Calculated properties

Task: estimate the DFT (r2SCAN) result for Zr2MoWGe4Si4 (Pmm2) (1 + 1 superlattice).
Answer: mean Mo–neighbor distance (10 nearest neighbors) 2.761 Å